First-principles data

cubic sodium barium cadmium antimonide NaBaCdSb (F4̄3m, no. 216) | DFT (PBEsol) | G_Hill: 12.22 GPa | Young's modulus (Voigt–Reuss–Hill average): 31.97 GPa | single-crystal elastic constant C11: 44.89 GPa | single-crystal elastic constant C12: 19.21 GPa | single-crystal elastic constant C44: 11.83 GPa
monoclinic BeAg₂GeSe₄ (C2, no. 5) | DFT (r2SCAN) | unit-cell parameter a: 8.389 angstrom | b: 10.46 angstrom | cell parameter along the c axis: 5.932 angstrom | ρ: 5.533 g/cm³ | mean nearest-neighbor separation: 2.362 angstrom
PbSiO3 (Pmmn) | hybrid DFT (HSE06) | optical absorption threshold at 10 per micron: 5.270 eV | spectral reflectance at 589 nm: 11.68 % | n at 589 nm: 2.038 | optical extinction coefficient at a wavelength of 589 nm: 0.000 | n at 193 nm: 2.664 | optical extinction coefficient at a wavelength of 193 nm: 1.055 [experiment: PbSiO3 (monoclinic): refractive index 1.961 (at 589 nm, anisotropic crystal)]
tetragonal Mn-Ni-Sn compound MnNiSn₄ (P4/mmm, no. 123) | WC (remark: not the ground state) | average DOS within approximately ±0.2 eV of the Fermi level: 0.477 states/eV per atom | spin polarisation of the electronic states near the Fermi level: 3.07 % | largest local magnetic moment (spin contribution): 3.543 μ_B
tetragonal Nb-Ag compound Nb₂Ag (I4/mmm, no. 139) | MACE-MPA-0 (machine-learned potential) (remark: without LO-TO splitting) | highest-frequency Γ mode without LO–TO splitting: 158 1/cm
trigonal Ru-Rh-Co compound RuRhCo (P3m1, no. 156) | DFT (PBEsol) | average DOS within approximately ±0.2 eV of the Fermi level: 1.051 states/eV per atom | spin polarisation of the electronic states near the Fermi level: -6.89 % | largest local magnetic moment (spin contribution): 1.753 μ_B
monoclinic lead ruthenium oxide PbRuO₃ (P2₁/m, no. 11) | MACE-MPA-0 (machine-learned potential) (remark: doubtful: it relaxed to a cell whose proportions differ from the given one's by over 8%) | G_Hill: 21.16 GPa | Young's modulus (Voigt–Reuss–Hill average): 58.07 GPa | Poisson's ratio (Voigt–Reuss–Hill average): 0.372 | longitudinal acoustic velocity (polycrystalline average): 3.488 km/s | vt (polycrystal): 1.574 km/s | Debye characteristic temperature from elastic data: 220.0 K
monoclinic Ca₂Mg₂SiGe (P2₁/m, no. 11) | DFT (PBEsol) | total-energy difference E − E(ordered Pmc21): 0.077 meV atom⁻¹
monoclinic MnS₆F₂ (C2/m, no. 12), -3.6% (010) biaxial strain, out-of-plane dimension fixed | r2SCAN+rVV10 | largest local magnetic moment (spin contribution): 4.521 μ_B | energy difference ΔE with respect to the unstrained lattice: 19.16 meV atom⁻¹ | average in-plane stress (tensile positive): -4.805 GPa
rhombohedral Sr-Cu compound SrCu (R3̄m, no. 166) | PET-OMat-S (machine-learned potential) | average volume per atom: 31.0 Å³ per atom
L12 SnNi₃ (Pm3̄m, no. 221) | DFT (PBEsol) | E_f: -0.24 eV atom⁻¹ [experiment: SnNi3 (MgCd3 type, P63/mmc): formation enthalpy -24.6 kcal/mol, or -0.267 eV/atom (298 K)]
trigonal W₂MoSiC₄ (P3m1, no. 156), -3% (0001) biaxial strain, out-of-plane dimension fixed | DFT (PBEsol) | average DOS within approximately ±0.4 eV of the Fermi level: 0.467 states/eV per atom | energy difference ΔE with respect to the unstrained lattice: 36.11 meV atom⁻¹ | average in-plane stress (tensile positive): -17.35 GPa
trigonal vanadium tin platinum telluride VSn₂PtTe₈ (P3m1, no. 156) | vdW-DF2 | average DOS within approximately ±0.4 eV of the Fermi level: 0.645 states/eV per atom | spin polarisation of the electronic states near the Fermi level: 31.46 % | largest local magnetic moment (spin contribution): 1.731 μ_B
antifluorite Ca₂Ge | DFT (PBEsol) | E_f: -0.62 eV atom⁻¹
orthorhombic hafnium iron oxide HfFe₂O (Cmmm, no. 65), parallel spin alignment | DFT (PBEsol) | net spin moment: 1.28 Bohr magnetons per atom
rhombohedral SnSi₅C₆ (R3, no. 146), -3% strain along [0001], no Poisson relaxation | HSE06@PBE | calculated lowest direct band-gap energy E_dir: 3.822 eV
monoclinic Sc₂GeO₅ (C2/c, no. 15), uniaxial strain ∥ [010]: +2% | hybrid DFT (HSE06) | calculated band gap Eg: 6.09 eV
tetragonal Cs₂HfClBr₅ (I4mm, no. 107) | OFR2 | calculated lowest direct band-gap energy E_dir: 3.350 eV
Y6Ir3CoNi2Zn3 (Imm2), -0.75% uniaxial strain along [001] | DFT (PBEsol) | average volume per atom: 18.6 Å³ per atom
tetragonal tantalum oxide Ta₂O₅ (I4/mmm, no. 139) | DFT-LDA (remark: doubtful: it includes the strain energy of another functional's geometry) | E − E(Cmmm): 192.2 meV atom⁻¹
rhombohedral Mg₂HfGeO₆ (R3, no. 146), R3 ordered phase, 54% dissimilar pairs | rMS-RPBEl (remark: doubtful: it includes the strain energy of another functional's geometry) | E − E(R3 order, 46% unlike pairs): 22.44 meV atom⁻¹
monoclinic sodium gallium hafnium telluride NaGaHfTe₄ (Cm, no. 8) | AM05 | average DOS within approximately ±0.2 eV of the Fermi level: 0.152 states/eV per atom
tetragonal CS₂ (P4₂/mnm, no. 136) | PBEsol+D3 | calculated band gap Eg: 2.81 eV
Mn3FePd4 (P2/m), -1% biaxial strain in the (001) plane | DFT (r2SCAN) | net spin moment: 2.11 Bohr magnetons per atom
monoclinic Cd₃Zn₂Se₃Te₂ (Cm, no. 8), uniaxial strain ∥ [100]: -1.5% | DFT (PBEsol) | average volume per atom: 27.6 Å³ per atom
tetragonal Cu₂SiS₄ (I4̄2m, no. 121), using the Cu₂SiSe₄ cell parameters | SOGGA | average DOS within approximately ±0.2 eV of the Fermi level: 0.960 states/eV per atom
orthorhombic Ga₂InB₂As₅ (Imm2, no. 44) | TASK | directionally averaged hole effective mass (harmonic mean): 0.357 m_e
monoclinic RbKCu₄Cl₄I₂ (Pm, no. 6) | PET-OMat-S (machine-learned potential) | average volume per atom: 27.5 Å³ per atom
tetragonal Hf₂IrPtCu₂Al₂ (P4̄m2, no. 115), using the Ti₂IrPtCu₂Al₂ cell parameters | hybrid DFT (HSE06) | calculated band gap Eg: 0.00 eV
trigonal sodium lithium vanadium sulfide NaLiV₂S₄ (P3̄m1, no. 164) | r2SCAN+D3(BJ) (remark: without LO-TO splitting) | highest-frequency Γ mode without LO–TO splitting: 460 1/cm
tetragonal calcium titanium oxide Ca₂TiO₄ (P4₁22, no. 91), uniaxial strain ∥ [001]: +0.5% | PET-OMAD-S (machine-learned potential) | average volume per atom: 13.3 Å³ per atom
monoclinic indium selenide In₂Se (C2/m, no. 12) | WC (remark: doubtful: it includes the strain energy of another functional's geometry) | E_f: -0.32 eV atom⁻¹